First-principles data

Compound & Space group & System & Functional & Remark & Result \\
\hline
4H-SiC & - & S-S pair (S$_\text{C}$–S$_\text{C}$), 4H polytype, charge +1, spin 1/2, on the hexagonal site of C and the quasi-cubic site of C, about Cs symmetry, nucleus: S with 4 Si at 2.12 to 2.29 Å, part of the defect, 2.29 Å from the atom with the most spin & PBEsol on HSE06 geometries & - & ³³S nuclear quadrupole coupling constant 4.23 MHz; local spin population from Voronoi analysis 0.019 electrons \\
monoclinic HfO2 & P21/c & Nb on Hf's site next to S on O's site, charge -1, spin 1, on the O site with 3 Hf at a mean 2.08 Å, about C1 symmetry, nucleus: S with 1 Nb at 2.34 Å, 3 Hf at 2.37 to 3.06 Å and 1 O at 2.69 Å, part of the defect, 2.34 Å from the atom with the most spin & HSE & - & ³³S nuclear quadrupole coupling constant -7.00 MHz; EFG asymmetry parameter η 0.56; local spin population from Voronoi analysis 0.051 electrons; local s-channel spin population (PAW-sphere projection) -0.002 electrons; site-projected net spin of p character (PAW sphere) -0.010 electrons; d-orbital spin population in the atom's PAW sphere 0.016 electrons \\
diamond cubic Si & - & S-Te pair (S$_\text{Si}$–Te$_\text{Si}$), charge +1, spin 1/2, about Cs symmetry, nucleus: S with 3 Si at 2.29 to 2.31 Å, part of the defect, 2.31 Å from the atom with the most spin & HSE & probably depends on the cell's size; sensitive to the k-mesh & ³³S nuclear quadrupole coupling constant 31.0 MHz; EFG asymmetry parameter η 0.01; local spin population from Voronoi analysis 0.028 electrons; local s-channel spin population (PAW-sphere projection) 0.026 electrons; site-projected net spin of p character (PAW sphere) -0.007 electrons; d-orbital spin population in the atom's PAW sphere 0.003 electrons \\